First-principles data

Within HSE06, Ta5Mo (P-3m1, No. 164) (remark: without LO-TO splitting) is found to have a top optical phonon of 203 cm-1.

CaBiO3 (R3, No. 146) was studied in r²SCAN+D3(BJ)-ATM (remark: without LO-TO splitting), where its top optical phonon equals 598 cm-1.

Within HSE06, Ta3Mo5 (Fmmm, No. 69) (remark: without LO-TO splitting) is found to have a top optical phonon of 255 cm-1.

Within r2SCAN, CdSiSb2 (I-42d) (remark: without LO-TO splitting) is found to have a top optical phonon of 335 cm-1.